According to scalar-relativistic MP2, an isolated Ar⁰–Sr⁰ atom pair (lowest electronic state found, relative to the separate atoms) (remark: not checked against measurements) has a pair interaction energy at an interatomic distance of 1.6 Å of 18.61 eV, a pair interaction energy at an interatomic distance of 1.8 Å of 9.596 eV, a pair interaction energy at an interatomic distance of 2 Å of 4.883 eV, a pair interaction energy at an interatomic distance of 2.2 Å of 2.498 eV, a pair interaction energy at an interatomic distance of 2.4 Å of 1.325 eV and a pair interaction energy at an interatomic distance of 2.6 Å of 0.752 eV.
At the scalar-relativistic r²SCAN level, an isolated pair of neutral S and Re atoms (lowest electronic state found, relative to the separate atoms) (remark: not checked against measurements; lacks spin-orbit coupling, which matters here) shows a pair interaction energy at an interatomic distance of 1.6 Å of 2.814 eV, a pair interaction energy at an interatomic distance of 1.8 Å of -2.336 eV and a pair interaction energy at an interatomic distance of 2 Å of -4.248 eV.